At the MACE-MPA-0+D3(BJ) (machine-learned potential) level, the (100) surface of K2LiScCl6 (space group I4/m) (3.4 Å film) shows a γ$_{surf}$ of 0.45 J/m².

According to HSE06, the (110) surface plane of intermetallic MnAuAg (space group No. 107) (t$_{film}$ = 9.4 Å) (remark: doubtful: it includes the strain energy of another functional's geometry) has a γ$_{surf}$ of 0.93 J/m².

According to PET-OMAD-S (machine-learned potential), the (10$\bar{1}$0) surface plane of K$_2$HfH$_6$ (potassium hafnium hydride) (space group No. 189) (t$_{film}$ = 10.9 Å) has a γ$_{surf}$ of 0.43 J/m².

At the LDA level, the (100) surface plane of Ba$_2$Cu$_3$O$_5$ (barium copper oxide) (space group No. 65) (t$_{film}$ = 4.0 Å) (remark: doubtful: it includes the strain energy of another functional's geometry) shows a γ$_{surf}$ of 1.11 J/m².

At the HSE12s+SOC level, the (110) surface plane of Heusler CuNi$_2$Sb (t$_{film}$ = 10.4 Å) (remark: doubtful: it includes the strain energy of another functional's geometry) shows a γ$_{surf}$ of 1.20 J/m².

According to r2SCAN, the (001) surface of Ti8Al (space group I4/mmm) (7.9 Å film) has a γ$_{surf}$ of 1.88 J/m².

According to HISS, the (010) surface plane of intermetallic AgCu$_5$ (space group No. 65) (t$_{film}$ = 21.9 Å) (remark: doubtful: it includes the strain energy of another functional's geometry) has a γ$_{surf}$ of 1.42 J/m².

According to r2SCAN, the (010) surface plane of YCuO$_3$ (yttrium copper oxide) (space group No. 57) (t$_{film}$ = 18.2 Å) has a γ$_{surf}$ of 1.21 J/m².

At the PET-OMat-S (machine-learned potential) level, the (010) surface of BaIn (space group Cmcm) (12.4 Å film) shows a γ$_{surf}$ of 0.22 J/m².

At the LDA level, the (100) surface plane of TlSe-type InKS$_2$ (t$_{film}$ = 15.4 Å) (remark: doubtful: it includes the strain energy of another functional's geometry) shows a γ$_{surf}$ of 0.30 J/m².

At the r2SCAN level, the (311) surface plane of Cu3Au-type Pt$_3$V (t$_{film}$ = 5.8 Å) (remark: doubtful) shows a γ$_{surf}$ of 2.26 J/m².

At the PET-OMat-S (machine-learned potential) level, the (100) surface plane of ZrNbN (zirconium niobium nitride) (space group No. 129) (t$_{film}$ = 9.9 Å) shows a γ$_{surf}$ of 2.06 J/m².